Computed values

| Formula | Symmetry | Functional | Result |
|---|---|---|---|
| TaTiO4 | I-4m2, tetragonal | CHGNet 0.3.0 (machine-learned potential) | lowest zone-center optical phonon frequency (negative if imaginary) 33.67 cm⁻¹ |
| Al3Ti5C | P63/mcm, hexagonal | PET-OMAD-S (machine-learned potential) | elastic stiffness coefficient c44 67.71 GPa; ν (Hill average) 0.250; longitudinal sound velocity vl (polycrystalline) 6.868 km s⁻¹; S-wave velocity of the polycrystalline material 3.966 km s⁻¹; Debye temperature from elastic constants 533.0 K |